Computed values

With RPBE//rev-vdW-DF2, we obtain for Ni(CH2CHCH2)2 adsorbate on Ni2Al3(10-11), Al-terminated (remark: the same calculation in rev-vdW-DF2 missed its lab check on binding energies; some starts fell apart, so it may be short-lived) a ΔG_ads (harmonic approximation, 200 °C, 10 Pa) of -0.87 eV, a ΔG_ads (harmonic approximation, 300 °C, 10 Pa) of -0.61 eV and a ΔG_ads (harmonic approximation, 400 °C, 10 Pa) of -0.35 eV.